{"formula": "ordered Sn0.5Ge0.5", "sg": "P6_3mc, No. 186", "case": "uniaxial strain ∥ [0001]: +1%, transverse dimensions constant", "xc": "LDA", "calculated band gap [eV]": 0.00}
{"formula": "CuPdAs", "sg": "P4/nmm", "case": "on the lattice of RhPdAs", "xc": "r²SCAN+SOC", "calculated band gap [eV]": 0.00}
{"formula": "ordered Sc0.75In0.25N", "sg": "Pm-3m, No. 221", "xc": "WC+SOC", "calculated band gap [eV]": 0.41}
{"formula": "SrSnSSe", "sg": "Pmm2, No. 25", "xc": "B3LYP", "calculated band gap [eV]": 1.26}
{"formula": "KNaTeCl6", "sg": "P312", "xc": "r²SCAN", "calculated band gap [eV]": 3.36}
{"formula": "BaSrInRh3O8", "sg": "R3m, No. 160", "xc": "MS2", "calculated band gap [eV]": 1.76}
{"formula": "ordered Na1.5Li0.5O", "sg": "P-4m2, No. 115", "xc": "DD-PBE0", "calculated band gap [eV]": 5.27}
{"formula": "VAs2", "sg": "P6422", "xc": "HSE06", "calculated band gap [eV]": 0.00}
{"formula": "Ba2TaSnO6", "sg": "P4/mmm, No. 123", "case": "under 16 GPa", "xc": "GGA-PBEsol", "calculated band gap [eV]": 0.00}
{"formula": "IrCu7", "sg": "Fm-3m, No. 225", "xc": "HSE06", "calculated band gap [eV]": 0.00}
{"formula": "Cu2ZnSnSe3Te", "sg": "Cm, No. 8", "case": "(001) plane strained biaxially by -1.2%", "xc": "HSEsol+SOC", "remark": "doubtful", "calculated band gap [eV]": 0.35}
{"formula": "GaBAs2", "sg": "R3m", "case": "+0.5% biaxial strain in the (10-10) plane", "xc": "GLLB-SC", "calculated band gap [eV]": 0.53}
{"formula": "NaTlCaS2", "sg": "C2/m, No. 12", "xc": "HSE06", "calculated band gap [eV]": 2.65}
{"formula": "ScAgSn", "sg": "F-43m, No. 216", "xc": "rev-vdW-DF2", "calculated band gap [eV]": 0.00}
{"formula": "GeS2", "sg": "P42/nmc", "measured": "GeS2 (amorphous, glass): optical gap = 3.2 eV (approximate)", "xc": "LDA (VWN)", "calculated band gap [eV]": 0.93}
{"formula": "InGa5Se6", "sg": "Cm, No. 8", "xc": "HSE06+D3(BJ)", "calculated band gap [eV]": 1.97}